First-principles data

- PaC2 (I4/mmm, #139): DFT (LDA) mean density of states in a window of roughly ±0.2 eV centred on EF 0.825 states/eV per atom, mean Fermi velocity ⟨vF⟩ 3.702 10⁵ m/s
- α-quartz SiO2(0001) slab, 5.5 Å film: LAK (remark: doubtful: it includes the strain energy of another functional's geometry) specific surface energy 2.60 J/m^2; vs experimental value: SiO2 (quartz, P3121): mean surface energy = 0.78 J/m² (powder)
- Li2TaNbO6 (R3, #146): DFT-PBEsol low-frequency dielectric constant 20.6
- In3As2Sb(11-20) slab (P3m1, #156), 4.4 Å film: DFT-PBEsol calculated band gap 1.33 eV
- MgScPtSi (P6_3mc, #186): DFT-PBEsol a 4.306 angstrom, unit-cell parameter c 8.622 angstrom, density 7.015 g/cm^3, mean NN distance 2.653 angstrom, minimum atomic pair distance r_min 2.486 angstrom
- GeSi4C5 (R3m, #160): GFN1-xTB (tight binding) volume 11.5 A^3/atom
- Ba3ZrTi2O9 (P-3m1, #164), point defect O_i (q = 0), 30-atom cell: DFT-PBE net spin magnetic moment per cell 2 μ_B, largest on-site spin moment 0.772 μ_B
- rock-salt PbSe (Fm-3m), (001) surface, 9.2 Å film: DFT-r2SCAN CBM depth below vacuum 3.55 eV; vs experimental value: PbSe (Fm-3m): electron affinity = 4.2 eV
- Ta3Nb3C2B4 (P-3m1, #164), point defect O_C, 1 in 6: DFT-r2SCAN a 3.226 angstrom, unit-cell parameter c 15.81 angstrom, average nearest-neighbor distance at the 6-coordinate dopant site 2.401 angstrom, volume change per atom 0.500 %
- beta-Ag2Se(100) slab, 9.0 Å film: TPSS (remark: doubtful: it includes the strain energy of another functional's geometry) specific surface energy 0.23 J/m^2
- Ga3AlN4 (Pmc2_1, #26), point defect Mg_Al, 1 in 4: DFT (LDA) calculated largest spacing between adjacent energy levels near the Fermi level 2.051 eV, calculated gap between the highest occupied and lowest unoccupied levels 0.000 eV; vs experimental value: Al0.25Ga0.75N (alloy, amorphous): optical gap = 4.1 eV (film, from transmission cutoff near 300 nm, UV-visible transmission)
- ZrNbCN(110) slab (P4/mmm, #123), 6.9 Å film: rSCAN (remark: doubtful: it includes the strain energy of another functional's geometry) specific surface energy 1.45 J/m^2